Calculated properties

We ran rVV10 on PtZrHfTe6 [Cm] (remark: without LO-TO splitting) and found that its top optical phonon is 213 cm-1.

When MgBaPF [P4/nmm] is calculated with DFT-LDA, the elastic constant C33 is 76.85 GPa, the elastic constant C44 is 38.16 GPa, the Poisson's ratio (Hill average) is 0.252, the longitudinal speed of sound in a polycrystal is 5.074 km/s, the transverse speed of sound in a polycrystal is 2.924 km/s and the elastic Debye temperature is 351.1 K.

We ran DFT (r2SCAN) on In2AlSb3 [Imm2] and found that its density of states within about 0.4 eV of the Fermi level is 0.320 states/eV per atom.

We ran AM05 on CuMn2Ge [P4/mmm] (90-degree spiral spin configuration) and found that its net moment is 0.00 μB/atom.

When MoYN2 [R-3m] is calculated with SCAN+rVV10, the theoretical band gap is 0.00 eV.

We ran TPSS on HgSnMg2Se4 [C2/m] (remark: doubtful: it includes the strain energy of another functional's geometry) and found that its energy of formation is -0.79 eV/atom.

When TaNb2MoC4 [Cm] is calculated with PET-OMat-S (machine-learned potential), the shear modulus (Hill average) is 170.2 GPa, the Young's modulus (Hill average) is 427.1 GPa, the Poisson's ratio (Hill average) is 0.254, the longitudinal speed of sound in a polycrystal is 7.374 km/s, the transverse speed of sound in a polycrystal is 4.232 km/s and the elastic Debye temperature is 626.4 K.

We ran DFT (r2SCAN) on NbAu5 [Cmmm] (-1% biaxial strain in the (001) plane) and found that its longest distance from Nb to its first shell of neighbours is 2.985 Å and its strain normal to the (001) plane is 1.636 %.

When MoHfCa3O7 [I4mm] is calculated with PBEsol+DMFT, the theoretical band gap is 0.00 eV.

When Mo2W6Nb3 [C2/m] (lattice parameters set to V3W6Mo2 values) is calculated with HSEsol, the theoretical band gap is 0.00 eV.

We ran MACE-MPA-0 (machine-learned potential) on Lu2SiSe [R-3m] and found that its volume is 23.0 Å³/atom.

When Ga2ZnY3 [I4/mmm] (I4/mmm configuration, 56% heteroatomic pairs) is calculated with DFT-LDA (remark: doubtful: it includes the strain energy of another functional's geometry), the energy relative to the P4/mmm order is -6.670 meV/atom.

When NiSr2O2Cl2 [I4/mmm] (ferromagnetic) is calculated with DFT (PBEsol), the density of states within about 0.4 eV of the Fermi level is 0.415 states/eV per atom, the spin polarisation near the Fermi level is -46.41 % and the largest spin moment on one atom is 0.519 μB.

When Ga2In5As2Sb5 [R3m] (at 1.5 GPa) is calculated with DFT (r2SCAN), the change in volume is -2.817 %.

We ran DFT (r2SCAN) on Ta3YO9 [Pnma] and found that its static permittivity is 40.7.

We ran r2SCAN+rVV10 on MoCoGaC [P-3m1] and found that its volume is 11.6 Å³/atom.

We ran r2SCAN+rVV10 on VMnIrRh [Pmmm] (remark: doubtful) and found that its volume is 13.4 Å³/atom.

When BiBa4Te2I [I4/mmm] is calculated with M06-SX, the theoretical smallest direct gap is 1.117 eV and the hole mass (harmonic mean over directions) is 0.356 m_e.

When Ir6CrV [P4/mmm] is calculated with DFT (r2SCAN), the lattice constant a is 5.395 Å, the lattice constant c is 3.818 Å, the density is 18.77 g/cm³ and the mean distance to the nearest neighbour is 2.692 Å.

We ran DFT (PBEsol) on Co4SiGe [Pmc21] (lattice parameters set to Ru4SiGe values) and found that its bulk modulus is 61 GPa.

When Bi2WO6 [C2/m] (-3% uniaxial strain along [010]) is calculated with DFT (r2SCAN), the mean electron mass is 1.22 m_e.

When AlAgMg2Te4 [I-42m] is calculated with vdW-DF-cx, the hole mass (harmonic mean over directions) is 0.425 m_e.

We ran mTASK on calcium metaborate [I4/m] and found that its mean electron mass is 1.46 m_e.

We ran EAM (force field) on Ag3Ni12Pd [P4/mmm] and found that its shear modulus (Hill average) is 42.17 GPa, its Young's modulus (Hill average) is 113.8 GPa, its elastic constant C11 is 156.8 GPa, its elastic constant C12 is 111.4 GPa, its elastic constant C13 is 109.7 GPa and its elastic constant C33 is 154.5 GPa.

We ran PET-OMAD-S (machine-learned potential) on AlGa4InN6 [P3] (uniaxial strain ∥ [0001]: -1%) and found that its energy relative to the unstrained cell is 1.085 meV/atom and its uniaxial stress, positive in tension is -2.945 GPa.

We ran HSEsol on Mo3Ru5 [P4/mmm] and found that its lowest optical phonon at the zone centre (negative if imaginary) is 87.64 cm⁻¹.

When CaF2-type nickel disilicide is calculated with DFT-LDA, the bulk modulus is 166 GPa.

When akimotoite (magnesium metasilicate) (uniaxial strain ∥ [1-100]: -3%) is calculated with DFT (r2SCAN), the theoretical smallest direct gap is 7.321 eV. Experiment gives unstrained MgSiO3 (enstatite, Pbca) a band gap of 8.8 eV (300 K, normal-incidence specular reflectance).

We ran PET-MAD-S 1.6 (machine-learned potential) on Ta2Pt3 [Immm] and found that its bulk modulus is 224 GPa.

We ran TASK on Nb3MoSe2Te6 [P3m1] and found that its density of states within about 0.4 eV of the Fermi level is 0.614 states/eV per atom.

We ran DFT (r2SCAN) on Ni6VSi [P4/mmm] (uniaxially strained by +1.6% along [100], zero transverse strain) and found that its mean distance to the nearest neighbour is 2.464 Å, its shortest distance from Si to its first shell of neighbours is 2.459 Å and its longest distance from Si to its first shell of neighbours is 2.495 Å.

We ran PBEsol+DMFT on In4AgCo2Ti4 [P2/m] and found that its theoretical band gap is 0.00 eV.